{"formula": "unsupported 6-cation-layer (100) slab cleaved from ferroelectric o-HfO2 (Pca21)", "case": "top and bottom surfaces each with 1 adsorbed NH3 per 25 Å² cell, polar direction c", "xc": "r2SCAN+rVV10", "remark": "not checked against measurements; sensitive to the arrangement of H; the k-mesh can miss a band edge", "IE (higher-E_vac face) [eV]": 5.96, "ionization energy of the surface with the lower vacuum level [eV]": 4.73, "electron affinity (E_vac − EC), higher-E_vac face [eV]": 1.86, "depth of the conduction band minimum below the lower of the two surface vacuum levels [eV]": 0.63, "theoretical band-gap energy (counting any surface states) [eV]": 4.1}
{"formula": "a free-standing (110) film of 6 cation layers cut from tetragonal (P42/nmc) Hf0.5Zr0.5O2", "case": "indexed on a 3.6 × 3.6 × 5.2 Å cell, Hf and Zr in alternate planes, 1×2 cell, bare, held to its symmetry", "xc": "one-shot HSE06 on r2SCAN+rVV10 orbitals and geometries", "remark": "not checked against measurements; keeps its phase only while its symmetry is held; the k-mesh can miss a band edge", "average ionization potential of the two surfaces [eV]": 8.84, "mean electron affinity of the two faces [eV]": 3.49, "theoretical band-gap energy (counting any surface states) [eV]": 5.3}
{"formula": "free-standing (001) slab of antipolar orthorhombic (Pbca) ZrO2 with 6 cation layers", "case": "hkl in the 10.1 × 5.3 × 5.1 Å cell setting, 2 H2O/53 Å² adsorbed on each face", "xc": "r2SCAN+rVV10", "remark": "the same calculation in HSE06 missed its lab check; sensitive to the arrangement of H; the k-mesh can miss a band edge", "average bulk-referenced IP of the two surfaces [eV]": 6.45}